First-principles data

H2 adsorbed on a full inhibitor layer of octylphosphonic acid (bound by OctPO3H2 + OH* → PC8H18O3* + H2O; 0.7 per nm²) on methyl-terminated amorphous SiO2 with residual OH (2.8 Si-CH3 and 1.4 OH per nm²), a model of SiOCH (1.45 nm² supercell) was studied in transition-state theory on HSE06-D3(BJ)//r2SCAN+rVV10 (remark: r2SCAN+rVV10 missed its lab check on layers' densities and losses; one patch of a glass that a learned potential made; the slab may have a lower form), where its Arrhenius activation energy Ea,des for desorption of the intact molecule, T = 250 °C equals 0.07 eV, its log10 of the rate coefficient for molecular desorption in s⁻¹ at 150 °C equals 12.0, its log10 of the rate coefficient for molecular desorption in s⁻¹ at 250 °C equals 12.2, its log10 of the rate coefficient for molecular desorption in s⁻¹ at 350 °C equals 12.3 and its log10 of the rate coefficient for molecular desorption in s⁻¹ at 450 °C equals 12.4.